Calculated properties

Q: What does Slack's formula on r2SCAN+rVV10's elastic constants give for V2O5 in C2/m?
A: The phonon thermal conductivity at T = 300 K (Slack model) is 2.0 W/mK.
When V2O5 (Pmmn) is measured, the thermal conductivity is 4.4 W/(m K) (298 K).

Q: What does GGA-PBE give for monoclinic Sc5Pt2 in C2/c?
A: The mass density is 6.64 g cm⁻³, the energy relative to competing phases is 39 meV/atom, the cohesive energy (E_coh) is 5.32 eV per atom and the D(EF) is 1.52 per eV per atom.